{"compound": "4H-silicon carbide", "space_group": "P63mc, no. 186", "system": "Nb on the C site (Nb_C), 4H polytype, C k site, charge state +1, Nb relaxed off-site, free-carrier scattering neglected, defect concentration 1×10²⁰ cm⁻³, T = 300 K, RTA", "method": "r2SCAN + T-matrix and Boltzmann transport", "remark": "this method missed its lab check on dopants that give free carriers; the defect's scattering is probably a little low", "frequency below which phonons contribute 50% of κL [THz]": 2.1, "MFP below which phonons contribute 50% of the lattice thermal conductivity [nm]": 2400}